Calculated properties

Calculations on a Si atom (bonded to 2 N and 2 C) of intact adsorbed SiMe2(NMe2)2 on a-HfO2 with F coverage of 6.7 nm⁻² (coverage 0.84 per nm²) with r2SCAN+rVV10 (remark: one small patch, and a learned potential made the glass; the surface is metastable, as it has a lower form) yield a Si–N bond length of 1.81 Å, a Si-C bond length (min) of 1.86 Å, a distance from Si to its farthest bonded C neighbor of 1.87 Å and a height h above the top non-H atom of the adsorbate-free slab of 0.1 Å.